| Compound | Space group | Case | Method | Remark | Result |
|---|---|---|---|---|---|
| MgGeI4 | C2/m | - | HSE06 | - | theoretical single-layer band gap 3.17 eV |
| triclinic Cl4 Na1 Tc1 | P1̄, triclinic | - | HSE06 | - | theoretical single-layer band gap 3.15 eV |
| LiSc2I6 | P-1 | - | r2SCAN+rVV10 | - | theoretical single-layer band gap 0.57 eV; theoretical minimum vertical band gap of the free-standing layer 0.60 eV; theoretical single-layer band gap including spin-orbit interaction 0.57 eV |
| C10H6CaN4O4 | I41/amd | - | r2SCAN+rVV10 | - | theoretical single-layer band gap 3.21 eV |
| monoclinic Nb2 S6 V1 | C2/m, monoclinic | - | r2SCAN+rVV10 | - | theoretical single-layer band gap 0.00 eV |
| monoclinic B2 O5 Te1 | C2/c, monoclinic | - | HSE06 | - | theoretical single-layer band gap 5.48 eV |
| hexagonal zirconium(IV) selenide | P6̄m2, hexagonal | layer: kind 1 of 3 | HSE06 | - | theoretical single-layer band gap 1.52 eV |
| monoclinic Br1 I1 Zr1 | P2₁/m, monoclinic | - | HSE06 | - | theoretical single-layer band gap 0.91 eV |
| Li2ThBr6 | P-31m | - | HSE06 | - | theoretical single-layer band gap 5.56 eV |
| monoclinic C₁₂H₁₆Br₂N₂Na₂O₇S₂ | C2, monoclinic | - | HSE06 | - | theoretical single-layer band gap 4.59 eV |
| rhombohedral aluminium monosulfide | R3̄m, rhombohedral | - | HSE06 | - | theoretical single-layer band gap 2.88 eV |
| triclinic C₁₈H₁₈Cu₃N₁₈Na₂O₆ | P1̄, triclinic | - | HSE06 | - | theoretical single-layer band gap 2.33 eV |
| monoclinic At3 Rh1 | C2/m, monoclinic | - | HSE06 | - | theoretical single-layer band gap 1.74 eV |
| monoclinic Au1 Br4 Na1 | P2₁/c, monoclinic | - | r2SCAN+rVV10 | - | theoretical single-layer band gap 1.57 eV; theoretical minimum vertical band gap of the free-standing layer 1.65 eV; theoretical single-layer band gap including spin-orbit interaction 1.51 eV |
| SiTe | Cm | - | HSE06 | - | theoretical single-layer band gap 1.12 eV |
| monoclinic Br1 I1 Pa1 | C2/m, monoclinic | - | HSE06 | - | theoretical single-layer band gap 0.47 eV |
| monoclinic As4 S3 Se2 | C2/c, monoclinic | - | r2SCAN+rVV10 | - | theoretical single-layer band gap 1.11 eV; theoretical minimum vertical band gap of the free-standing layer 1.12 eV |
| monoclinic C₅H₃CuIN₃S | P2₁/c, monoclinic | - | HSE06 | - | theoretical single-layer band gap 2.51 eV |
| monoclinic Be1 F4 In1 Na1 | P2₁/m, monoclinic | - | r2SCAN+rVV10 | - | theoretical single-layer band gap 4.51 eV; theoretical minimum vertical band gap of the free-standing layer 4.67 eV |
| rhombohedral manganous bromide | R3̄m, rhombohedral | - | HSE06 | - | theoretical single-layer band gap 4.12 eV |
| monoclinic Br8 Cs2 Th1 | C2/m, monoclinic | - | HSE06 | - | theoretical single-layer band gap 3.47 eV |
| monoclinic At1 H2 K1 | P2₁/m, monoclinic | - | HSE06 | The exfoliation energy lies outside the usual range, so it may be wrong | theoretical single-layer band gap 4.57 eV |
| triclinic P4 S13 V2 | P1̄, triclinic | - | HSE06 | - | theoretical single-layer band gap 2.44 eV |
| monoclinic F10 Sr1 Te2 | C2/c, monoclinic | - | r2SCAN+rVV10 | - | theoretical single-layer band gap 6.05 eV; theoretical minimum vertical band gap of the free-standing layer 6.17 eV; theoretical single-layer band gap including spin-orbit interaction 5.96 eV |